Simulation summary

Crystal & System & Functional & Remark & Hf-C interatomic distance at the TS geometry (min. of 5 bonds broken in the reaction) [angstrom] & Longest of the 5 scissile Hf–C bond lengths in the TS geometry [angstrom] & Lower limit on the imaginary-mode wavenumber at the TS [cm⁻¹] \\
\hline
clean Cu(111) surface & reaction HfCp2Me2 → Hf(C5H5)Me2* + C5H5* (HfCp2Me2 = bis(cyclopentadienyl)dimethylhafnium), 0.88 nm² periodic slab model & r2SCAN+rVV10 & crowded by its periodic images & 2.51 & 4.62 & 23 \\